compound	symmetry	case	theory	remark	result	measured
Hf2NbTi2C5	R-3m	Ag_Ti defect, 1 out of 8	DFT-HSE06	-	average DOS within approximately ±0.4 eV of the Fermi level 0.232 states/eV per atom	-
In3Se2S2(110) surface	C2/m	film thickness 14.8 Å	PBEsol+D3(BJ)	doubtful: it includes the strain energy of another functional's geometry	γ_surf 0.74 J/m2	-
NaBH3(110) surface	P-1	film thickness 11.2 Å	TM	doubtful	conduction band minimum below the vacuum level 3.50 eV	-
Y6As2PTe3	P-1	-	DFT-r2SCAN	-	average DOS within approximately ±0.4 eV of the Fermi level 0.341 states/eV per atom	-
hexagonal close-packed Sn(11-20) surface	-	film thickness 10.1 Å	rVV10	-	workfunction 4.14 eV	Sn (I41/amd): work function = 4.38 eV (clean surface in vacuum)
RbFeS2(001) surface	C2/c	film thickness 7.2 Å	DFT (LDA)	-	net spin moment 0.57 μB per atom	-
Al3BAsP3	Cm	-	DFT-PBEsol	-	calculated band gap 0.97 eV	-
BaRhPtIn2	P4/nmm	(100) surface, 4.6 Å film	r2SCAN+SOC	-	workfunction 3.29 eV	-
Co2AlSi	Fm-3m	Co_Al[0] defect, 32-atom supercell, elemental reference states	DFT-r2SCAN	-	defect formation enthalpy ΔH_f 1.08 eV	-
BaYPt2P2	P-3m1	neutral P interstitial, 24-atom cell	mBEEF	-	average DOS within approximately ±0.4 eV of the Fermi level 0.345 states/eV per atom	-
La5Ag4Zn	P4/mmm	-	DFT-PBEsol	-	mean atomic volume 26.1 Å^3/atom	-
spinel MgIn2Se4	-	Sb_Se defect, 12.5% Sb substitution	DFT-PBEsol	-	a-axis length 11.40 Å; mean dopant-site bond length (CN = 4) 2.844 Å; atomic volume change ΔΩ/Ω_0 2.899 %	-